Computed values

Compound & Space group & Theory & Result \\
\hline
MnRu$_{3}$ & No. 221 & r2SCAN & formation energy 0.04 eV/atom \\
Co3Rh2Pd & R32 & r2SCAN & magnetization M 1.32 μ_B/atom \\
MnFeGe2 & Pmn21 & r2SCAN & maximum atomic magnetic moment μ$_{max}$ 3.06 μ_B; magnetization 0.97 T; Fermi-level spin polarization magnitude 39 %; energy gain of the FM state over the most stable alternative spin configuration 11.4 meV per magnetic atom \\
Mn$_{5}$P$_{2}$Te$_{2}$ & No. 164 & HSE06 & calculated minimum vertical gap between the valence and conduction bands 1.57 eV \\
LiCrBO$_{3}$(OH) & No. 9 & r2SCAN+U & formation energy -2.22 eV/atom \\
Mg$_{2}$Nb$_{3}$W$_{5}$ & No. 166 & r2SCAN & crystallographic density D$_{x}$ 12.00 g/cm3; energy above the convex hull of competing phases 49 meV atom⁻¹; cohesive energy of the solid 6.25 eV/atom; density of states at the Fermi energy 0.45 per eV per atom \\
AgSn2Bi3 & P3m1 & r2SCAN+rVV10 & crystallographic density D$_{x}$ 8.38 g/cm3; energy above the convex hull of competing phases 20 meV atom⁻¹; cohesive energy of the solid 2.94 eV/atom; density of states at the Fermi energy 0.12 per eV per atom \\
Zn3Sb2P4 & Pna21 & r2SCAN+rVV10 & average volume per atom 22.7 Å³ per atom \\